Ba3Si4Te (I4/mcm) by HSE06 with spin-orbit coupling -> excess of the least direct gap over the band gap by HSE06 with spin-orbit coupling 0.00 eV, narrowing of HSE06's band gap by spin-orbit coupling 0.00 eV
Sc-Ti-Ru-Bi compound ScTi2Ru4Bi (I4/mmm), (110) surface plane by RPBE (remark: on the TiRu side of (110), next to Ru and Ti) -> barrier to splitting adsorbed N2 in RPBE 0.81 eV, transition-state energy for splitting N2 in RPBE -0.21 eV, energy of N2's fragments side by side in RPBE -1.65 eV
indium fluoride (InF) (Cmcm) by optB86b-vdW -> volume 21.3 Å³/atom
ZnAl4 (R-3m) by DFT (r2SCAN) -> shear modulus 39 GPa, Young's modulus 102 GPa
titanium vanadium carbide (Ti5VC3) (C2/m) by DFT (r2SCAN) -> volume 12.7 Å³/atom
Sc3AsS3 (I4132), (100) surface by r²SCAN+rVV10 -> semilocal ionisation energy 4.98 eV, semilocal electron affinity 4.65 eV
Al2WO6 (P-31m) by DFT (r2SCAN) -> volume 9.3 Å³/atom
zirconium nickel lead nitride (Zr36Ni11PbN12) (Pmm2) by DFT (r2SCAN) -> volume 16.4 Å³/atom
PaV2Si2C(103) (P4/mmm) by DFT (r2SCAN) -> surface energy 2.28 J/m2
lithium strontium bismuth telluride (LiSr4BiTe3) (Pbcm) by r²SCAN+rVV10 -> formation energy -1.66 eV/atom
TiMoTc (Cmmm) by DFT (r2SCAN) -> density 8.87 g/cm³, energy above competing phases 54 meV/atom, cohesive energy 5.88 eV/atom, states at Fermi level 0.65 per eV per atom
RbBaZnIO6 (F-43m) by DD-r²SCANH with spin-orbit coupling -> excess of the least direct gap over the band gap by DD-r2SCANH 0.00 eV